Formula, Symmetry, Method, Electronic DOS in a window of about ±0.2 eV centered on the Fermi energy [states/eV per atom]
tetragonal Ti4RuAg, P4/mmm, HSEsol, 0.396